First-principles data

NaBiTe2 (space group I41/amd), +2.25% shear strain between [110] and [001] | PBEsol (remark: doubtful: the cells may differ in a second way, such as a distortion that only some of them made, so their differences needn't come from the stated change) | calculated minimum vertical band gap 0.471 eV